With PET-OMat-S (machine-learned potential), we obtain for Hf2MoC3 (space group P-3m1) a formation energy of -0.68 eV per atom.

With DFT (PBEsol), we obtain for antifluorite dicalcium stannide a volume of 34.8 Å³ per atom.

Calculations on Ti2MoNi (space group P4/mmm) with PET-OMat-S (machine-learned potential) yield a formation energy of -0.28 eV per atom.

Calculations on InAl6Sb3As4 (space group C2/m) with vdW-DF-cx yield a density of states within about 0.4 eV of the Fermi level of 0.378 states/eV per atom.

Calculations on FrCdCl3 (space group P63/mmc) with r2SCAN meta-GGA yield an electron effective mass of 0.40 electron masses.

With r2SCAN meta-GGA, we obtain for CuAl4Si (space group R-3m) a volume of 16.7 Å³ per atom.

Calculations on K3MgCuBiO6 (space group C2) with DFT (PBEsol) (remark: doubtful: the gap is so narrow that the bands may be inverted) yield a hole mass (harmonic mean over directions) of 5.936 m_e.

With DFT (PBEsol), we obtain for CsIrTe2 (space group P63/mmc) a formation energy of -0.51 eV per atom.

With PET-OMAD-S (machine-learned potential), we obtain for AgNa2YCl6 (space group R3) a bulk modulus of 28 GPa.

With DFT (PBEsol), we obtain for Cu2ZrTe3 (space group C2/m) (external pressure of 6 GPa) a density of states within about 0.4 eV of the Fermi level of 0.189 states/eV per atom.

With DFT (PBEsol), we obtain for Nb3Co (space group Pm-3n) (using the Nb3Rh cell parameters) a magnetic moment of 0.00 μB per atom.

With DFT (PBEsol), we obtain for Al7P4Sb2As (space group P1) a Vickers hardness (empirical estimate) of 5.892 GPa, a longitudinal speed of sound in a polycrystal of 6.198 km/s, a transverse speed of sound in a polycrystal of 3.459 km/s and an elastic Debye temperature of 403.4 K.